Crystal & Case & Theory & Remark & Result \\
\hline
defective WZ ZnO with an uncompensated vacancy fraction of 4.17% on the O sublattice & no applied stress or strain, Zn48O46 cell, mono-domain & r2SCAN & not checked against measurements & piezoelectric constant e33 1.19 C/m²; piezoelectric constant e31 -0.54 C/m²; piezoelectric constant e15 -0.42 C/m²; piezoelectric constant e31,f of a clamped film -1.13 C/m² \\
polar orthorhombic (Pca21) ZrO2 with Nb on 12.5% of the cation sites and N on 6.25% of the anion sites & stress-free, one quasi-random Zr28Nb4O60N4 cell, single domain, axis 1 the long one and 3 along the polarization as counted from fluorite & r²SCAN+rVV10 & not checked against measurements & piezoelectric constant e33 -1.54 C/m²; piezoelectric constant e31 -2.13 C/m²; piezoelectric constant e32 -2.12 C/m²; piezoelectric constant e15 -0.38 C/m²; piezoelectric constant e24 0.83 C/m² \\
polar orthorhombic (Pca21) HfO2 with Sc on 6.25% of the cation sites, compensating vacancies on 1.56% of the O sites and uncompensated vacancies on 1.56% of the O sites & stress-free, one quasi-random Hf30Sc2O62 cell, single domain, axis 1 the long one and 3 along the polarization as counted from fluorite & r2SCAN & not checked against measurements & piezoelectric constant e33 -1.22 C/m²; piezoelectric constant e31 -1.51 C/m²; piezoelectric constant e32 -1.27 C/m²; piezoelectric constant e15 -0.24 C/m²; piezoelectric constant e24 0.63 C/m² \\
wurtzite AlN with 16.7% Ca and 16.7% Si on the cation sublattice & film orientation (0001), -2% biaxial strain, single quasi-random Al32Ca8Si8N48 supercell, mono-domain & r²SCAN+rVV10 & not checked against measurements; functionals disagree widely & piezoelectric constant e33 0.64 C/m² \\